Calculated properties

When Cd2Hg3STe4 in Cm (-2.4% uniaxial strain along [010]) is calculated with PBEsol0+SOC, the volume per atom is 31 A^3/atom.
When Zn3Au2La in P6/mmm, no. 191 is calculated with DFT-r2SCAN, the 300 K lattice-scattering resistivity in the basal plane is 42.23 uOhm cm, the 300 K lattice-scattering resistivity along c is 23.98 uOhm cm, the λ is 0.979 and the electron MFP at 300 K is 4.350 nm.
We ran MACE-MPA-0 (machine-learned potential) on SnPb4Te5 in I4/mmm, no. 139 and found that its volume per atom is 35 A^3/atom.
When MgZrIrIn in F-43m (+1.5% uniaxial strain along [110]) is calculated with DFT-r2SCAN, the static dielectric constant ε0 is 36.
When PbSrTeO6 in P312, no. 149 (+1.5% shear deformation between [0001] and [11-20]) is calculated with DFT-r2SCAN, the static dielectric constant ε0 is 10.
When Mg2Ba2As2O in I4/mmm, no. 139 is calculated with LAK (remark: doubtful: it includes the strain energy of another functional's geometry), the formation energy is -1.5 eV atom⁻¹.
We ran DFT-HSE06 on BaGaAlSe4 in P4/nbm (-1.5% biaxial strain in the (001) plane) (remark: without LO-TO splitting) and found that its ω_max(Γ) is 402 1/cm.
When TiZr2HfO8 in Pm, no. 6 is calculated with DFT-PBEsol, the smallest first-neighbour distance of hafnium is 1.948 Å and the d_max from Hf to its first coordination shell is 2.100 Å.
We ran DFT-PBEsol on Mo4TiNb3 in P4/mmm, no. 123 (remark: without LO-TO splitting) and found that its ω_max(Γ) is 282 1/cm.
When MgTa2C in R3m is calculated with DFT-r2SCAN, the volume per atom is 16 A^3/atom.
When CsAuZnSe2 in Cmme is calculated with BEEF-vdW, the formation energy is -0.8 eV atom⁻¹.
When Fe5W3 in P4/mmm, no. 123 is calculated with DFT-r2SCAN, the lowest zone-center optical phonon frequency (negative if imaginary) is 81.67 1/cm.
When CaCdHgF6 in Imm2 is calculated with PBEsol+D3(BJ) (remark: doubtful: it includes the strain energy of another functional's geometry), the formation energy is -2.5 eV atom⁻¹.
We ran DFT (LDA) on GaHg2AgS4 in I-42m, no. 121 ((001)-plane biaxial strain: +1%) (remark: without LO-TO splitting) and found that its ω_max(Γ) is 339 1/cm.
We ran SG4 on MoW2Ta3 in P4/mmm, no. 123 and found that its lowest zone-center optical phonon frequency (negative if imaginary) is 70.21 1/cm.
When gallium orthotantalate in C2/m, no. 12 is calculated with rVV10 (remark: doubtful: it includes the strain energy of another functional's geometry), the formation energy is -2.6 eV atom⁻¹.
We ran DFT-PBEsol on ZnBaLiF6 in P312, no. 149 and found that its lowest zone-center optical phonon frequency (negative if imaginary) is 59.05 1/cm.
We ran DFT-PBEsol on AlGa2InAsSb3 in Cm, no. 8 and found that its theoretical energy gap is 0.2 eV.
We ran DFT-r2SCAN on SnCdLi2Br6 in R3, no. 146 and found that its elastic stiffness coefficient c13 is 18.14 GPa, its elastic stiffness coefficient c33 is 38.76 GPa, its elastic stiffness coefficient c44 is 10.71 GPa, its Poisson's ratio from the Hill-averaged bulk and shear moduli is 0.329, its vL (polycrystal) is 2.991 km/s and its shear sound speed (polycrystalline) is 1.510 km/s.
When Al2Mg6Sr in P4/mmm, no. 123 is calculated with DFT-HSE06, the DOS near EF (about ±0.2 eV) is 0.297 states/eV per atom.
We ran DFT-PBEsol on ZrNa2K2S3Se in Cm, no. 8 (remark: doubtful) and found that its harmonic average of the effective mass of holes over crystal directions is 3.624 m0.
We ran DFT-PBEsol on ZnAuNd2Si2 in P-6m2, no. 187 (pressurized to 2 GPa) and found that its relative volume change is -2.622 %.
We ran DFT (LDA) on Pd2Ta in Immm, no. 71 ((001)-plane biaxial strain: +3.6%) and found that its mean magnitude of the group velocity on the Fermi surface is 5.063 10⁵ m/s, its energy difference ΔE with respect to the unstrained lattice is 48.06 meV atom⁻¹ and its mean in-plane stress (negative in compression) is 13.74 GPa.
When Pd3V2 in I4/mmm, no. 139 is calculated with DFT-r2SCAN, the lowest zone-center optical phonon frequency (negative if imaginary) is 91.27 1/cm.
We ran DFT-r2SCAN on BiRh4Zr4Sb3 in P-43m, no. 215 and found that its ρ is 8.870 g/cc, its average nearest-neighbor distance is 2.727 Å, its lattice constant a is 6.324 Å, its mean bond length at the Sb site for 4-fold coordination is 2.727 Å and its mean bond length at the Bi site for 4-fold coordination is 2.773 Å.
When Pt4Hf in I4/m, no. 87 (lattice fixed to that of VPt4) is calculated with HSEsol, the DOS near EF (about ±0.2 eV) is 0.629 states/eV per atom.
We ran TM on indium(III) antimonide in I4/m, no. 87 (lattice fixed to that of InBi) (remark: doubtful) and found that its DOS near EF (about ±0.2 eV) is 0.502 states/eV per atom.
When thortveitite-type cobalt(II) pyroarsenate (pressurized to 15 GPa) is calculated with TM, the largest local magnetic moment (spin contribution) is 2.655 μB.
When Sn2Rh2Sr in I4/mmm, no. 139 is calculated with DFT-r2SCAN, the ρ × λ parallel to the c axis is 18.00 10⁻¹⁶ Ω m².
We ran DFT-PBEsol on VMo in Pm-3m (1 + 1 superlattice) (remark: doubtful: two programs disagree under PBEsol) and found that its room-temperature resistivity is 5 uOhm cm.
We ran DFT-PBEsol on Zr2InN in P63/mmc (+0.75% uniaxial strain along [0001]) (remark: without LO-TO splitting) and found that its ω_max(Γ) is 527 1/cm.
We ran MACE-MPA-0 (machine-learned potential) on SnCoMnTi in F-43m, no. 216 and found that its volume per atom is 14 A^3/atom.